OH-terminated amorphous SiO2 (4.1 OH nm⁻²), O atom (in a molecule with no bond to the surface; bonded to P; accepting 2 H bonds from O) of intact adsorbed BuPO3H2, adsorption density 0.69 nm⁻²
functional: r2SCAN+rVV10
remark: one small patch, and a learned potential made the glass; the surface is metastable, as it has a lower form
bond length d(O-P): 1.50 Å
min. accepted H-bond length (H···A, donor O): 1.74 Å
height above the topmost non-hydrogen atom of the adsorbate-free surface: 0.0 Å

hydroxylated monoclinic HfO2(-111), with 2.3 terminal OH and 2.3 bridging OH per nm², O atom (in C4H10O3P; bonded to P, and to Hf of the surface; one of 2 alike) of reacted BuPO3H2 (split into C4H10O3P (on Hf) and H (on O)), coverage 0.76 per nm²
functional: r2SCAN+rVV10
remark: other products may be lower
bond length d(O-P): 1.52 Å
O–Hf bond length to the surface: 2.14 Å
height above the topmost non-hydrogen atom of the adsorbate-free surface: 0.3 Å

hydroxyl-covered monoclinic ZrO2(-111) with a bridging OH density of 4.5 × 10¹⁴ cm⁻², O atom (in C4H10O3P; bonded to P; accepting an H bond from O) of reacted BuPO3H2 (split into C4H10O3P (on Zr) and H (on O)), adsorption density 0.75 nm⁻²
functional: r2SCAN+rVV10
remark: other products may be lower
bond length d(O-P): 1.50 Å
H···A hydrogen-bond length (accepted from O): 1.63 Å
height above the topmost non-hydrogen atom of the adsorbate-free surface: 1.7 Å

β-Si3N4 (P63/m), P on Si's site next to interstitial O, charge -1, Cs symmetry
functional: HSE06 at r2SCAN's lattice
bond length r(O–P) in the defect centre: 1.486 Å